{"compound": "gas-phase oxidative insertion of Cu(acac) into SiH₂Cl₂ to give CuH(SiHCl₂)(acac)", "system": "acac: acetylacetonate", "method": "ωB97X-D3(BJ)", "Cu Hirshfeld charge (first reactant) [e]": 0.41, "r(Si-H) for the reacting bond of reactant 2 [Å]": 1.47, "Mayer bond order (MBO) of the reactive Si–H bond in the second reactant": 0.94, "Hirshfeld atomic charge q(Si) in the second reactant [e]": 0.35}